Calculated properties

## Zr3GaC [Pm-3m]
DFT-r2SCAN results
total magnetic moment per atom: 0.00 μ_B/atom